Computed values

When TaNbSn2Se6Te2 in P3m1, #156 is calculated with r2SCAN+rVV10, the DOS near EF (about ±0.4 eV) is 0.356 states/eV per atom. We ran TM on PuAl in P4/mmm, #123 and found that its DOS near EF (about ±0.4 eV) is 1.826 states/eV per atom, its spin polarization near EF is 62.93 % and its maximum atom-resolved spin moment is 5.295 μ_B. We ran TASK on Ta5TiSi8 in Amm2, #38 and found that its DOS near EF (about ±0.4 eV) is 0.347 states/eV per atom. We ran DFT-PBEsol on Pt3AuSn8 in R-3, #148 (P = 6 GPa) and found that its DOS near EF (about ±0.4 eV) is 0.478 states/eV per atom. When Sc5Ge3 in P63/mcm, #193 is calculated with MS1, the DOS near EF (about ±0.4 eV) is 0.565 states/eV per atom. When Cd5Al2 in C2/c, #15 is calculated with MGGAC (remark: doubtful), the DOS near EF (about ±0.4 eV) is 0.343 states/eV per atom. When Ir3Rh3Pt2Al8 in Fmm2, #42 (Fmm2 chemical order, 57% hetero-pairs) is calculated with DFT-PBEsol, the DOS near EF (about ±0.4 eV) is 0.268 states/eV per atom. We ran rev-vdW-DF2 on TaW3S7Te in P3m1 (+1.5% uniaxial strain along [11-20]) and found that its DOS near EF (about ±0.4 eV) is 0.216 states/eV per atom, its E_strain is 2.527 meV atom⁻¹ and its σ_uniaxial (tensile > 0) is 2.842 GPa.